formula & case & theory & remark & change in adsorption energy from the clean surface (positive if weaker) [eV] \\
\hline
CO adsorbed on Mo(110) precovered with 11.4 O per nm² & 1.75 nm² cell & r2SCAN+rVV10//rev-vdW-DF2 & the same calculation in rev-vdW-DF2 missed its lab check on clean surfaces; the layer rearranges into a higher form than its reference, and a lower one may exist; the layer has a lower arrangement that the search missed; the clean surface's cell may differ in width & 0.67 \\
H2O/Ru(0001) with 1.9 EtCp nm⁻² preadsorbed & A = 1.59 nm² & RPBE//rev-vdW-DF2 & the same calculation in rev-vdW-DF2 missed its lab check on clean surfaces; the clean surface's cell may differ in width & 0.34 \\
HCO on CHC-precovered Rh(111) (4.0 CHC/nm²) & A = 1.01 nm² & r2SCAN+rVV10//rev-vdW-DF2 & the same calculation in rev-vdW-DF2 missed its lab check on clean surfaces; the surface itself rearranges; the layer rearranges into a lower form than its reference; an adsorbed state may be short-lived; the slab's lower magnetic state isn't used & 0.14 \\
NH3 adsorbate on Ir(111) with an existing adlayer of 1.2 C5H4Me per nm² & A = 1.61 nm² & RPBE//rev-vdW-DF2 & the same calculation in rev-vdW-DF2 missed its lab check on clean surfaces; the clean surface's cell may differ in width & 0.24 \\